Computed values

formula	space group	method	result
Au₄PdSr	P6̄m2, hexagonal	G0W0@r²SCAN	inelastic lifetime τ of 2 eV electrons in the G0W0 approximation 8.07 fs; inelastic mean free path of electrons at 2 eV from one-shot GW 6.2 nm; inelastic mean free path of electrons at 5 eV from one-shot GW 1.2 nm; hot-hole lifetime at 2 eV (G0W0) 17.3 fs; inelastic scattering length of holes at 2 eV in the G0W0 approximation 2.5 nm
C49 TiSi2	Cmcm	G0W0@r²SCAN	inelastic lifetime τ of 2 eV electrons in the G0W0 approximation 8.6 fs; inelastic mean free path of electrons at 2 eV from one-shot GW 2.7 nm; inelastic mean free path of electrons at 5 eV from one-shot GW 1.0 nm; hot-hole lifetime at 2 eV (G0W0) 11.5 fs; inelastic scattering length of holes at 2 eV in the G0W0 approximation 6.18 nm
BiTe	P-3m1	G0W0@r²SCAN	inelastic lifetime τ of 2 eV electrons in the G0W0 approximation 21.1 fs; inelastic mean free path of electrons at 2 eV from one-shot GW 11.4 nm; inelastic mean free path of electrons at 5 eV from one-shot GW 2.1 nm; hot-hole lifetime at 2 eV (G0W0) 27.6 fs; inelastic scattering length of holes at 2 eV in the G0W0 approximation 15.2 nm
Ta₅Ge₃	I4/mcm, tetragonal	G0W0@r²SCAN	inelastic lifetime τ of 2 eV electrons in the G0W0 approximation 9.3 fs; inelastic mean free path of electrons at 2 eV from one-shot GW 2.5 nm; hot-hole lifetime at 2 eV (G0W0) 14.4 fs; inelastic scattering length of holes at 2 eV in the G0W0 approximation 2.75 nm